Computed values

formula; space group; system; method; remark; result
4H-SiC; P63mc; N on C's site next to P on C's site, in its lowest form at each charge; DFT (r2SCAN); "the pair may not be bound; its two charges lie on unlike sites or axes; not checked against measurements"; "charge-state transition level (+/2+) referenced to the VBM 2.11 eV; rate of change with pressure of ET − EV for the (+2/+1) level 3 meV/GPa; pressure coefficient of the energy separation from the (+2/+1) level up to the CBM -1 meV/GPa"
Si; -; C_{Si}–Pt_{Si} complex, net spin moment: 0 μB for charge 0, 1 μB for charge -1; HISS; this method missed its lab check; "acceptor ionization energy (-/0) 1.12 eV; charge-state transition level (-/0) under the CBM 0.31 eV"
alpha-quartz SiO2; P3221; S on O's site next to S on O's site, in its lowest form at each charge; DD-r2SCAN; not checked against measurements; charge-state transition level (+/2+) referenced to the VBM 3.19 eV
beta-Si3N4; P63/m; Al_{Si}–Si_{N} complex, ground-state structure at each charge state q; DD-r2SCAN; "the pair may not be bound; its two charges lie on unlike sites or axes; not checked against measurements"; "charge-state transition level (2-/0) referenced to the VBM 4.28 eV; rate of change with pressure of ET − EV for the (0/-2) level -12 meV/GPa; pressure coefficient of the energy separation from the (0/-2) level up to the CBM 26 meV/GPa"
AlN; -; P_{N}, net spin moment: 0 μB for charge +4, 1 μB for charge +3; DD-r2SCAN; "it has rearranged away from the named sites; the same atoms are lower as another defect; an unsure charge correction"; "charge-state transition level (3+/4+) referenced to the VBM 0.45 eV; charge-state transition level (3+/4+) under the CBM 6.20 eV"
cubic Y2O3; Ia-3; Bi on Y's site, on the Y site with 6 O neighbours at a mean 2.28 Å, net spin 1 μB at charge -1 and 0 μB at charge -2, in a metastable form at charge -1; HISS; "one charge is never the lowest (negative U); this method missed its lab check"; "charge-state transition level (2-/-) referenced to the VBM 5.02 eV; charge-state transition level (2-/-) under the CBM 1.40 eV"
interstitial Ni in amorphous MgSiO3; -; ground-state site in each structural model, averaged over models; r2SCAN+rVV10 on r2SCAN geometries; "not checked against measurements; a learned potential made the glass; charge or spin leaves the guest in some cells; inside a band"; charge-state transition level (2+/3+) referenced to the VBM -0.83 eV
Si adsorbed on free-standing monolayer 1T-SnS2; -; -; r2SCAN+rVV10; "depends on the cell's size; at one charge the adatom has sunk in, nearly as a split interstitial; the carrier is lower when delocalised; the same atoms are lower as another defect; such values missed their lab check"; "acceptor ionization energy (-/0) 2.54 eV; charge-state transition level (-/0) under the CBM -0.59 eV; absolute (0/-1) transition level (vacuum level = 0) -4.57 eV"
2H-WSe2; -; Cl_{Se}, net spin moment: 0 μB for charge +1, 1 μB for charge 0; HISS; this method missed its lab check; "charge-state transition level (0/+) referenced to the VBM 1.17 eV; donor ionization energy (0/+) 0.36 eV"
hexagonal La2O3; -; F_{O}–Zr_{La} complex, ground-state structure at each charge state q; DD-r2SCAN; not checked against measurements; "charge-state transition level (+/2+) referenced to the VBM 5.14 eV; rate of change with pressure of ET − EV for the (+2/+1) level 4 meV/GPa; pressure coefficient of the energy separation from the (+2/+1) level up to the CBM -1 meV/GPa"
ordered Hf0.5Zr0.5O2; Pc; La_{Zr}–N_{O} complex, alloy with ordered site occupancies, energetically preferred defect structure taken separately for each charge; DFT (r2SCAN); "its two charges lie on unlike sites or axes; not checked against measurements"; "charge-state transition level (+/2+) referenced to the VBM 0.90 eV; rate of change with pressure of ET − EV for the (+2/+1) level -6 meV/GPa; pressure coefficient of the energy separation from the (+2/+1) level up to the CBM 19 meV/GPa"
ordered AlSb0.75As0.25; P-43m; vanadium-on-Al substitution, alloy with an ordered atomic arrangement; DD-RSH-CAM; "spin-orbit coupling matters here, and is left out; less sure for a partly filled d or f shell; this method missed its lab check"; "acceptor ionization energy (-/0) 0.65 eV; charge-state transition level (-/0) under the CBM 0.82 eV"
wurtzite GaN; P63mc; Mg on Ga's site next to a vacancy of N, net spin 1 μB at charge +1 and 0 μB at charge 0; HISS; "one charge is never the lowest (negative U); this method missed its lab check"; "charge-state transition level (0/+) referenced to the VBM 1.25 eV; donor ionization energy (0/+) 2.81 eV"
ordered In0.5Al0.5P; P-4m2; Nb_{In}; G₀W₀@r2SCAN + r2SCAN relaxation energies; "less sure for a partly filled d or f shell; a charge may not be stable; not converged with the cell's size; not checked against measurements"; charge-state transition level (+/2+) referenced to the VBM 0.41 eV
quartz-type GeO2; -; Cd_{Ge}; DD-RSH-CAM; "not converged with the cell's size; the carriers may be the host's own; a charge may not be stable; the host's gap may be too wide"; "charge-state transition level (3+/4+) referenced to the VBM 1.77 eV; charge-state transition level (3+/4+) under the CBM 6.60 eV"
rhombohedral MoS2; -; Mn_{i}; hybrid DFT (HSE06); "a lower state may be missing; a less sure level; may be too deep; less sure for a partly filled d or f shell; this method missed its lab check"; "charge-state transition level (+/2+) referenced to the VBM 0.95 eV; charge-state transition level (+/2+) under the CBM 0.35 eV; charge-state transition level (0/+) referenced to the VBM 1.22 eV; donor ionization energy (0/+) 0.08 eV"
CaF2; Fm-3m; Pb_{Ca}; r2SCAN with HSE06 band edges; "spin-orbit coupling matters here, and is left out; a charge may not be stable; an unsure finite-size correction; the host's gap may be too narrow"; "charge-state transition level (4-/3-) referenced to the VBM 9.17 eV; charge-state transition level (4-/3-) under the CBM 0.27 eV"
C-type Sc2O3; -; Re_{Sc}, 8a site, CN = 6 (O), d_avg = 2.12 Å; hybrid DFT (HSE06); "spin-orbit coupling matters here, and is left out; less sure for a partly filled d or f shell; the host's gap may be too narrow"; "charge-state transition level (3+/4+) referenced to the VBM 1.14 eV; charge-state transition level (3+/4+) under the CBM 4.57 eV; charge-state transition level (2+/3+) referenced to the VBM 1.72 eV; charge-state transition level (2+/3+) under the CBM 3.99 eV; charge-state transition level (+/2+) referenced to the VBM 2.28 eV; charge-state transition level (+/2+) under the CBM 3.43 eV"
ZnO; -; Au_{Zn}, net spin moment: 1 μB for charge +2, 0 μB for charge +1; hybrid DFT (HSE06); -; "charge-state transition level (+/2+) referenced to the VBM 0.09 eV; charge-state transition level (+/2+) under the CBM 2.45 eV"
tetragonal SrTiO3; I4/mcm; Rh on Ti's site, net spin 3 μB at charge +2 and 2 μB at charge +1; DFT (r2SCAN); "depends on the cell's size; the host itself traps this carrier about as well; may include a distortion of the host itself; this method missed its lab check"; "charge-state transition level (+/2+) referenced to the VBM 0.30 eV; charge-state transition level (+/2+) under the CBM 2.01 eV"
α-Al2O3; R-3c; interstitial P; r2SCAN with HSE06 band edges; "a lower state may be missing; an unsure finite-size correction; the host's gap may be too narrow"; charge-state transition level (4+/5+) referenced to the VBM 1.59 eV
single Ni interstitial in H-free a-SiOC containing 9% C; -; ground-state site in each structural model, averaged over models; HSE06 on r2SCAN geometries; "not checked against measurements; the glass is a bond-switching model"; "charge-state transition level (+/2+) referenced to the VBM 1.60 eV; charge-state transition level (0/+) referenced to the VBM 3.38 eV; acceptor ionization energy (-/0) 3.86 eV"
ZnSe; -; Pb_{Zn}, ground-state structure at each charge state q; DFT (r2SCAN); not checked against measurements; "charge-state transition level (0/+) referenced to the VBM 0.56 eV; rate of change with pressure of ET − EV for the (+1/0) level 9 meV/GPa; pressure coefficient of the energy separation from the (+1/0) level up to the CBM 57 meV/GPa"
diamond (C); -; N_{C}–Sn_{C} complex, ground-state structure at each charge state q; hybrid DFT (HSE06); -; "acceptor ionization energy (-/0) 3.83 eV; rate of change with pressure of ET − EV for the (0/-1) level 3 meV/GPa; pressure coefficient of the energy separation from the (0/-1) level up to the CBM 2 meV/GPa"